{"compound": "4H-SiC", "system": "O interstitial migration, path: the lowest for long-range travel within one plane, charge 0", "method": "DFT-r2SCAN", "remark": "a rival form or path lies close; not checked against measurements", "migration volume (positive if pressure raises the barrier) [Å^3]": 0.5, "biaxial strain sensitivity of the activation energy for migration, (001) plane, tension positive [meV/%]": -313, "min. dE_m/dε over orientations (uniaxial stress ∥ [100], tensile ε > 0) [meV/%]": -152, "max. dE_m/dε over orientations (uniaxial stress ∥ [100], tensile ε > 0) [meV/%]": -112}